DFT-r2SCAN run on extra Ni atom in borophosphosilicate glass with 3 B and 2 P per 14 Si, charge 0 e, most stable site in each amorphous cell, cell-averaged (remark: this method missed its lab check; the glass is a bond-switching model) finished: first-neighbour distance of the Ni atom = 1.83 angstrom
DFT-PBEsol run on Au in Fm-3m, Ni on Au's site at the 1/2⟨110⟩ 60° dislocation, Burgers vector 1/2⟨110⟩, line along ⟨110⟩, glide plane (111), one defect per 8.7 Å of line finished: nearest-neighbor distance of Ni at the dislocation core = 2.66 angstrom, q_Löwdin(Ni) at the dislocation core = 0.16 e, lowest-energy site to core center distance = 3.5 angstrom, excess Voronoi cell volume at its preferred segregation site in the solute-free core = -1.3 %